compound	space group	system	theory	remark	result
Sb4Se3Te3	C2/m	-	DFT-LDA	doubtful: it includes the strain energy of another functional's geometry	ΔEf -0.17 eV per atom
monoclinic ZnWO₄	-	(001) facet, 5.0 Å thick	PW91	doubtful: it includes the strain energy of another functional's geometry	E_surf 0.63 J m⁻²
TiVSi₄	F222	-	SevenNet-0 (machine-learned potential)	without LO-TO splitting	maximum zone-center phonon frequency (no LO-TO splitting) 349 cm-1
Hf2ZrS3Se3	Cm	sheet, 1 layer	r²SCAN	doubtful: it includes the strain energy of another functional's geometry	ΔEf -1.67 eV per atom
ZrMoSe₂Te₂	Pm	neutral Vac(Mo) defect, supercell of 24 atoms	r²SCAN+rVV10	-	average outward displacement of the defect's nearest neighbors -0.009 Å; largest atomic shift in the host crystal 0.355 Å
CdGeZn2Sn2O8	C2/m	-	GGA-PBEsol	doubtful: the cell and its end members may not have kept one structure	excess enthalpy over a mechanical mixture of Imma CdZnSnO₄ and Imma GeZnSnO₄ -9.629 meV atom⁻¹
Pt₂AgCu₃	Amm2	-	GGA-PBEsol	-	ΔEf -0.04 eV per atom
CuAu-type MgIn	-	(110) facet, 18.3 Å thick	GGA-PBEsol	-	E_surf 0.68 J m⁻²
TiVCN	P4/mmm	neutral N-on-C antisite, 32-atom cell	r²SCAN	-	density of states within about 0.4 eV of the Fermi energy 0.500 states/eV per atom
In4Se3S	P3m1	under +1% of biaxial strain in the (0001) plane	DFT-LDA	-	calculated occupied-unoccupied gap 0.099 eV
ScCu3In2O6	C2/m	(010) surface, 9.8 Å film	GGA-PBEsol	-	E_surf 0.95 J m⁻²
CuAu-ordered GaAs₀.₅P₀.₅	-	-	PET-MAD-S 1.6 (machine-learned potential)	-	elastic Debye temperature θD 363.9 K
zinc-blende GaAs	-	neutral Liᵢ defect, gallium-rich, 32 atoms/cell	r²SCAN+D3(BJ)	doubtful: it includes the strain energy of another functional's geometry	formation energy 0.16 eV
NbW₃S₄Se₄	P3m1	neutral Vac(Se) defect (site 3 of 4), vs. pure elements, 36 atoms/cell	MACE-MPA-0 (machine-learned potential)	doubtful: it includes the strain energy of another functional's geometry	formation energy 2.33 eV
MnSi₂	I4/mcm	-	r²SCAN	-	density of states within about 0.2 eV of the Fermi energy 0.524 states/eV per atom
Cu₃Sn	P6₃/mmc	Sb(Sn) defect, 1 in every 6 substituted	PET-OMat-S (machine-learned potential)	-	ΔE_sub 0.26 eV